DFT-r2SCAN run on ScRhIrIn in F-43m, no. 216 finished: interband contribution to ε_2 at 0.5 eV = 55, interband contribution to ε_2 at 0.75 eV = 54, interband contribution to ε_2 at 1 eV = 48, interband contribution to ε_2 at 1.25 eV = 39, interband contribution to ε_2 at 1.5 eV = 28, interband contribution to ε_2 at 2 eV = 12
DFT-r2SCAN run on VAgAl2 in P4/mmm finished: interband contribution to ε_2 at 3 eV = 19, interband contribution to ε_2 at 5 eV = 10
DFT-r2SCAN run on Zn3Ga7 in C2/m, no. 12 finished: interband contribution to ε_2 at 3 eV = 8.2, interband contribution to ε_2 at 5 eV = 1.5
DFT-r2SCAN run on Zr6IrSn2 in P-62m, no. 189 finished: interband contribution to ε_2 at 0.5 eV = 45, interband contribution to ε_2 at 0.75 eV = 33, interband contribution to ε_2 at 1 eV = 27, interband contribution to ε_2 at 1.25 eV = 26, interband contribution to ε_2 at 1.5 eV = 25, interband contribution to ε_2 at 2 eV = 18